Simulation summary

When a dilute Cu impurity in triclinic CNV6 [P-1] is calculated with DFT (r2SCAN), the Cu solution energy E_sol is 1.90 eV, the enthalpy of solution of Cu at saturation is 1.90 eV, the ΔV_rel(Cu) is -0.5 Å³ and the ΔH_sol(saturation) − ΔH_sol(elemental reference) is 0.00 eV.